Calculated properties

Formula; Space group; Case; Theory; Remark; Substitutional energy [eV]
Co2Al2Si; P-3m1, #164; Cd_Al defect, 1 in every 12 substituted; SevenNet-l3i5 (machine-learned potential); -; 1.44
Na2CdSnS4; I-4, #82; Ca_Na defect (site 2 of 2), 1 in every 8 substituted; MS1; doubtful: it includes the strain energy of another functional's geometry; -0.50
Pd3Ni3GeSi5; P4mm, #99; Pt_Ni defect (site 2 of 3), 1 in every 12 substituted; PET-OMat-S (machine-learned potential); -; -0.38
HfNi2Si2; I4/mmm; Na substituting for Hf, 1 in 5; vdW-DF2; -; 1.44
SrPdTe; P63/mmc, #194; I_Te defect, 1 in every 18 substituted; DFT-HSE06; doubtful; 1.78
InAl2P3; R3, #146; Ge_Al defect (site 1 of 2), 1 in every 16 substituted; DFT (LDA); doubtful: it includes the strain energy of another functional's geometry; 2.02
Nb5Si3; P63/mcm, #193; Sc_Nb defect (8-fold site), 1 in every 20 substituted; DFT-HSE06; -; 0.63
rhombohedral Al4C3; R-3m; Ir substituting for Al (4-fold site), 1 in 36; DFT-r2SCAN; -; 4.17
La4Si2Sb; I-42d, #122; Bi_Si defect, 1 in every 8 substituted; DFT-HSE06; -; -0.81
SrMg3Cu8; P3m1, #156; Cd_Mg defect (next to 12 Cu and 4 Mg), 1 in every 9 substituted; r2SCAN+rVV10; -; 0.25
anti-ReO3 Cu3N; -; As_Cu defect, 1 in every 24 substituted; DFT-HSE06; doubtful: it includes the strain energy of another functional's geometry; 2.82
ordered Cd0.25Hg0.25Zn0.5Te; Cm, #8; Ga_Hg defect, 1 in every 4 substituted; optB88-vdW; doubtful: it includes the strain energy of another functional's geometry; -0.02
CoPt3; Pm-3m, #221; Mn_Co defect, 1 in every 8 substituted; DFT-HSE06; doubtful: it includes the strain energy of another functional's geometry; -0.72
ScBiS3; P21/m; Sb substituting for S (next to 3 Bi), 1 in 24; DFT-HSE06; -; 1.70
Sc3AlN2; P63/mmc; B substituting for N, 1 in 16; SevenNet-l3i5 (machine-learned potential); -; 3.65
SrNiSiN; P4/nmm, #129; C_N defect, 1 in every 8 substituted; DFT-HSE06; -; 3.03